Calculated properties

formula & space group & case & theory & remark & defect formation energy [eV] \\
\hline
InAl5PAs5 & P3m1 & neutral interstitial arsenic (As_i), 48-atom simulation cell, with respect to the elemental phases & hybrid DFT (HSE06) & doubtful: it includes the strain energy of another functional's geometry & 3.35 \\
Ni-Ga-Al compound NiGa2Al & P21/m & neutral aluminum vacancy (V_Al), 24-atom simulation cell, with respect to the elemental phases & PET-OMat-S (machine-learned potential) & - & 0.72 \\